perovskite potassium tantalate, +2% biaxial strain in the (001) plane | GGA-PBE | density: 6.589 g/cm³ | mean distance to the nearest neighbour: 2.196 Å | shortest distance from Ta to its first shell of neighbours: 2.000 Å | longest distance from Ta to its first shell of neighbours: 2.055 Å | strain normal to the (001) plane: -0.684 %; vs expt.: unstrained KTaO3 (cubic perovskite, Pm-3m): density 7.022 g/cm³ (calculated from crystal structure)